Computed values

Sr4PtO6 (R-3c)
functional: r2SCAN
G: 54.8 GPa
Young's modulus: 140 GPa
Poisson's ratio ν: 0.28
crystallographic density D_x: 6.52 g/cm3
bulk modulus: 104 GPa
universal elastic anisotropy (A_U): 0.22

HfRh7As2 (I4/mmm)
functional: r2SCAN
G: 88.2 GPa
Young's modulus: 233 GPa
Poisson's ratio ν: 0.32
crystallographic density D_x: 11.4 g/cm3
bulk modulus: 220 GPa
universal elastic anisotropy (A_U): 0.25

Mo6Ni6C (Fd-3m)
functional: r2SCAN
G: 130 GPa
Young's modulus: 339 GPa
Poisson's ratio ν: 0.30
crystallographic density D_x: 9.84 g/cm3
bulk modulus: 282 GPa
universal elastic anisotropy (A_U): 0.03

kyanite-type Al2GeO5
functional: r2SCAN
G: 114 GPa
Young's modulus: 281 GPa
Poisson's ratio ν: 0.23
crystallographic density D_x: 4.43 g/cm3
bulk modulus: 175 GPa
universal elastic anisotropy (A_U): 0.45